DFT results

Formula & Symmetry & Case & Method & Remark & Result \\
\hline
MnFe2Co & P3m1 & - & r2SCAN meta-GGA & - & mean density of states in a window of roughly ±0.2 eV centred on E$_F$ 1.259 states/eV per atom; mean magnitude of the group velocity on the Fermi surface 2.861 10⁵ m/s \\
zinc-blende GaBi & - & P = 2 GPa & DFT-LDA & - & mean density of states in a window of roughly ±0.2 eV centred on E$_F$ 0.120 states/eV per atom \\
monoclinic Cr$_2$AlAs & #4 & +1.5% (100) biaxial strain & rSCAN & - & mean density of states in a window of roughly ±0.2 eV centred on E$_F$ 0.737 states/eV per atom; spin polarization near the Fermi level 4.40 %; largest on-site spin moment 2.032 μ_B \\
rhombohedral In$_2$Al$_3$PSb$_4$ & #160 & - & DFT (PBE) & doubtful & mean density of states in a window of roughly ±0.2 eV centred on E$_F$ 0.038 states/eV per atom \\
Si2GeC & Cm & +1% uniaxial strain along [010] & DFT-LDA & - & mean density of states in a window of roughly ±0.2 eV centred on E$_F$ 0.108 states/eV per atom; strain-induced change in total energy 0.828 meV per atom; uniaxial stress (tension positive) 1.767 GPa \\
monoclinic FeCo$_2$NiB$_4$ & #6 & -3% (100) biaxial strain & DFT (PBE) & - & mean density of states in a window of roughly ±0.2 eV centred on E$_F$ 0.283 states/eV per atom; spin polarization near the Fermi level -23.48 %; largest on-site spin moment 0.309 μ_B; half-trace of the in-plane stress tensor (compression negative) -15.42 GPa \\
tetragonal Fe$_2$CoNi$_2$ & #107 & - & PW91 & - & mean density of states in a window of roughly ±0.2 eV centred on E$_F$ 0.943 states/eV per atom; spin polarization near the Fermi level -48.90 %; largest on-site spin moment 2.426 μ_B \\
tetragonal Nb$_4$VN$_5$ & #139 & - & r2SCAN meta-GGA & - & mean density of states in a window of roughly ±0.2 eV centred on E$_F$ 0.465 states/eV per atom; spin polarization near the Fermi level 18.59 %; largest on-site spin moment 1.457 μ_B \\
orthorhombic Au$_4$In$_3$Sn & #25 & -1.5% (010) biaxial strain & DFT (PBE) & doubtful: the k-mesh, or the interpolation on it, may be too coarse & mean density of states in a window of roughly ±0.2 eV centred on E$_F$ 0.333 states/eV per atom \\
AuCuSnBi & P3m1 & -2% biaxial strain in the (11-20) plane & DFT (PBE) & - & mean density of states in a window of roughly ±0.2 eV centred on E$_F$ 0.432 states/eV per atom; mean magnitude of the group velocity on the Fermi surface 7.985 10⁵ m/s; strain-induced change in total energy 5.379 meV per atom; half-trace of the in-plane stress tensor (compression negative) -1.822 GPa \\
SrCaRu2O6 & I-42m & - & DFT (PBE) & - & mean density of states in a window of roughly ±0.2 eV centred on E$_F$ 0.460 states/eV per atom; spin polarization near the Fermi level -45.72 %; largest on-site spin moment 1.041 μ_B \\
monoclinic ordered P$_2$S$_{1.5}$Se$_{1.5}$ & #8 & (001) in-plane biaxial strain of +2.4%, no out-of-plane cell relaxation & RPBE+D3 & - & mean density of states in a window of roughly ±0.2 eV centred on E$_F$ 0.126 states/eV per atom \\
orthorhombic TiTaGe$_2$ & #25 & -2% (100) biaxial strain & DFT (PBE) & - & mean density of states in a window of roughly ±0.2 eV centred on E$_F$ 0.486 states/eV per atom; mean magnitude of the group velocity on the Fermi surface 5.335 10⁵ m/s \\
ZrNbSi2 & Pmmm & at 7.5 GPa & r2SCAN meta-GGA & - & mean density of states in a window of roughly ±0.2 eV centred on E$_F$ 0.498 states/eV per atom \\
Ru3NiCuAl3 & Amm2 & - & DFT (PBEsol) & - & mean density of states in a window of roughly ±0.2 eV centred on E$_F$ 0.942 states/eV per atom \\
hexagonal CoCuSn$_2$ & #187 & - & DFT (PBEsol) & - & mean density of states in a window of roughly ±0.2 eV centred on E$_F$ 0.775 states/eV per atom \\
L12 PdAu$_3$ & #221 & - & r2SCAN meta-GGA & doubtful & mean density of states in a window of roughly ±0.2 eV centred on E$_F$ 0.286 states/eV per atom \\
monoclinic Ag$_3$In$_3$Bi$_2$ & #6 & P = 1.5 GPa & DFT-LDA & - & mean density of states in a window of roughly ±0.2 eV centred on E$_F$ 0.388 states/eV per atom \\
ZrMoC2 & R-3m & on the lattice of ZrNbC2 & DFT (PBE) & - & mean density of states in a window of roughly ±0.2 eV centred on E$_F$ 0.343 states/eV per atom; mean magnitude of the group velocity on the Fermi surface 4.676 10⁵ m/s \\
cubic AuSn$_2$ & #225 & lattice parameters set to PtSn$_2$ values & rev-vdW-DF2 & - & mean density of states in a window of roughly ±0.2 eV centred on E$_F$ 0.498 states/eV per atom; mean magnitude of the group velocity on the Fermi surface 9.969 10⁵ m/s \\
TiAl & R-3m & - & DFT-LDA & - & mean density of states in a window of roughly ±0.2 eV centred on E$_F$ 1.013 states/eV per atom; mean magnitude of the group velocity on the Fermi surface 3.029 10⁵ m/s \\
hexagonal TaReS$_4$ & #187 & - & DFT (PBEsol) & - & mean density of states in a window of roughly ±0.2 eV centred on E$_F$ 0.700 states/eV per atom \\
rhombohedral RhCu$_3$ & #166 & - & r2SCAN meta-GGA & - & mean density of states in a window of roughly ±0.2 eV centred on E$_F$ 0.678 states/eV per atom; mean magnitude of the group velocity on the Fermi surface 4.330 10⁵ m/s \\
HfZrCN & P3m1 & - & r2SCAN meta-GGA & - & mean density of states in a window of roughly ±0.2 eV centred on E$_F$ 0.288 states/eV per atom; mean magnitude of the group velocity on the Fermi surface 5.521 10⁵ m/s \\
1T-TiSe$_2$ & #164 & +0.75% (0001) biaxial strain & PBE+D3(BJ) & - & mean density of states in a window of roughly ±0.2 eV centred on E$_F$ 0.308 states/eV per atom; mean magnitude of the group velocity on the Fermi surface 4.023 10⁵ m/s; strain-induced change in total energy 0.734 meV per atom; half-trace of the in-plane stress tensor (compression negative) 0.985 GPa \\
trigonal Ga$_3$AlN$_3$P & #156 & +0.75% (0001) biaxial strain & PBE+D3(BJ) & - & mean density of states in a window of roughly ±0.2 eV centred on E$_F$ 0.059 states/eV per atom \\
trigonal TiNbC & #156 & - & DFT-LDA & - & mean density of states in a window of roughly ±0.2 eV centred on E$_F$ 1.012 states/eV per atom; mean magnitude of the group velocity on the Fermi surface 2.526 10⁵ m/s \\
MoSnSe$_4$ & - & freestanding sheet & WC & - & mean density of states in a window of roughly ±0.2 eV centred on E$_F$ 0.553 states/eV per atom \\
trigonal TaHfN & #157 & - & SCAN & - & mean density of states in a window of roughly ±0.2 eV centred on E$_F$ 0.348 states/eV per atom \\
monoclinic CoI$_2$ & #12 & - & vdW-DF-C09 & - & mean density of states in a window of roughly ±0.2 eV centred on E$_F$ 1.143 states/eV per atom; spin polarization near the Fermi level -23.21 %; largest on-site spin moment 1.636 μ_B \\
orthorhombic Ti$_2$NbVSi$_4$ & #25 & - & DFT (PBE) & - & mean density of states in a window of roughly ±0.2 eV centred on E$_F$ 0.625 states/eV per atom \\
Fe2CoPt3Ni2 & Pmm2 & - & DFT (PBE) & - & mean density of states in a window of roughly ±0.2 eV centred on E$_F$ 0.661 states/eV per atom; spin polarization near the Fermi level -49.54 %; largest on-site spin moment 3.057 μ_B \\